Calculated properties

When Ti3RhCo4Ir4 (P2/m) is calculated with DFT-PBEsol (remark: doubtful: two programs disagree under PBEsol), the net magnetic moment μ is 0.02 μ_B/atom.

We ran DFT (r2SCAN) on the (11-20) surface of BaPd2Ga (P63/mmc) (8.8 Å film) and found that its WF is 3.04 eV.

When a (10-10)-oriented surface of AlPdTi (P6_3/mmc, #194) (slab thickness = 7.7 Å) is calculated with hybrid DFT (HSE06), the WF is 4.82 eV.

We ran DFT (r2SCAN) on the (10-11) surface of Mn3Sn2 (R-3m) (8.9 Å film) (remark: not the ground state; doubtful) and found that its E_surf is 0.92 J/m2.

When Ni2Mn3Cr (Amm2, #38) is calculated with DFT-PBEsol, the heat of formation is 0.04 eV per atom.

When Pd6Se7Cl (Pm, #6) (distant dopant pair) is calculated with hybrid DFT (HSE06) (remark: doubtful: it includes the strain energy of another functional's geometry), the pair interaction energy (negative = attractive) is -0.019 eV.

When a (100) surface slab of GaAuCa (~8 Å thick, indexed on the ordered crystal's axes) is calculated with hybrid DFT (HSE06), the calculated VBM–CBM gap is 0.00 eV.

We ran DFT-PBEsol on Bi substituting for Zr (4-fold site) in Zr3TiO8 (Fmm2) (1 in 6) (remark: doubtful: it relaxed to a cell whose proportions differ from the given one's by over 8%) and found that its total magnetization of the cell is 0.997 Bohr magnetons and its highest spin moment of any atom is 0.175 Bohr magnetons.

When a (0 0 1)-oriented surface of Ga2Sr5 (C2/c, #15) (slab thickness = 8.1 Å) is calculated with r²SCAN+SOC, the electronic density of states near the Fermi level (within about 0.2 eV) is 1.084 states/eV per atom.

We ran DFT-PBEsol on GaAl2Ni3Gd3 (Amm2, #38) and found that its heat of formation is -0.61 eV per atom.

When the (001) surface of Ag2PO4 (Fddd) (11.8 Å film) is calculated with HSEsol, the calculated VBM–CBM gap is 0.00 eV.

We ran DFT-PBEsol on the S_P^{×} defect in UPS (P4/nmm, #129) (periodic cell with 24 atoms) and found that its mean radial displacement of the defect's first coordination shell (positive outward) is 0.063 Å and its maximum host-atom displacement Δr_max is 0.163 Å.

When the S_Si defect in Ca3SiO (Imma, #74) (sublattice concentration 1/6) is calculated with hybrid DFT (HSE06), the substitutional energy is -0.15 eV.

We ran HSE12s on the As_N defect in δ′-NbN (sublattice concentration 1/18) and found that its electronic density of states near the Fermi level (within about 0.4 eV) is 0.175 states/eV per atom.

When a (1 0 1)-oriented surface of Ca4Sr3 (I4/mmm, #139) (slab thickness = 9.0 Å) is calculated with DFT (r2SCAN), the mean nearest-neighbor separation is 3.887 Å, the geometric slab thickness excluding atomic radii is 8.244 Å and the closest atom–atom distance is 3.736 Å.

We ran SG4 on a (100) surface slab of In2CuPd8 (around 13 Å in thickness, indices relative to the ordered structure's axes, outermost In exchanged for Sn) and found that its WF is 4.41 eV.

When Al3InN4 (P2_1, #4) is calculated with HISS, the calculated widest band gap in the vicinity of the Fermi level is 4.650 eV and the calculated energy of the lowest unoccupied state relative to the highest occupied state is 4.650 eV.

We ran DFT (r2SCAN) on a (0 0 1)-oriented surface of WRh2O6 (P4_2/mnm, #136) (slab thickness = 18.0 Å) and found that its ionization energy is 4.30 eV.

When a neutral Sb vacancy (next to 3 Al and 1 Ga) in Ga5Al2As5Sb2 (Cm) (42-atom cell) is calculated with DFT (LDA) (remark: doubtful: the moment doesn't fit the electron count, so bands are partly filled on this k-mesh), the calculated energy of the lowest unoccupied state relative to the highest occupied state is 0.000 eV.

When the Ni_Cu defect in Al3Cu2Ba (P6/mmm, #191) (sublattice concentration 1/12) is calculated with hybrid DFT (HSE06), the substitutional energy is -0.18 eV.

We ran DFT-PBEsol on CoRh (P-3m1, #164) and found that its compression modulus is 258 GPa.

When Sr2Ni2S5O (Amm2) is calculated with DFT (r2SCAN), the volume per atom is 18.7 A^3/atom.

We ran r²SCAN+rVV10 on CoSeBr (Pmmn, #59) and found that its net magnetic moment μ is 0.02 μ_B/atom.

When a (11-20)-oriented surface of ZrKTe2 (R3m, #160) (slab thickness = 6.1 Å) is calculated with HISS+SOC, the electronic density of states near the Fermi level (within about 0.2 eV) is 0.185 states/eV per atom.

When Ag5Ti2 (I4/mmm, #139) is calculated with DFT-PBEsol, the electronic density of states near the Fermi level (within about 0.2 eV) is 0.384 states/eV per atom.

We ran DFT-PBEsol on a (1 1 0)-oriented surface of SnV2 (I4/mmm, #139) (slab thickness = 6.9 Å) and found that its E_surf is 1.68 J/m2.

We ran DFT-PBEsol on a (11-20)-oriented surface of AgPt3 (R-3m, #166) (slab thickness = 4.1 Å) and found that its WF is 5.13 eV.

When Zn2Sr4SbP3 (Cm, #8) is calculated with hybrid DFT (HSE06), the mixing energy relative to Sr2ZnSb2 and Sr2ZnP2 in the Ibam structure is 25.39 meV/atom.

When the Mg_Al defect (site 2 of 3) in Al6InN7 (Imm2, #44) (16.7% Mg-doped) is calculated with DFT (LDA) (remark: doubtful: the moment doesn't fit the electron count, so bands are partly filled on this k-mesh), the total magnetization of the cell is 0.829 Bohr magnetons and the highest spin moment of any atom is 0.443 Bohr magnetons.

When a two-dimensional crystal of Sn2ZrSe6 (R-3, #148) (1 layer thick) is calculated with rVV10, the cleaving energy is 0.37 J/m2.

When a (0 0 1)-oriented surface of Ir6TiMg5 (Immm, #71) (slab thickness = 6.5 Å) is calculated with hybrid DFT (HSE06), the electronic density of states near the Fermi level (within about 0.2 eV) is 0.512 states/eV per atom.

When a (1 0 0)-oriented surface of AlGaZn2Ca (I-4m2, #119) (slab thickness = 6.1 Å) is calculated with r²SCAN+SOC, the electronic density of states near the Fermi level (within about 0.2 eV) is 0.529 states/eV per atom.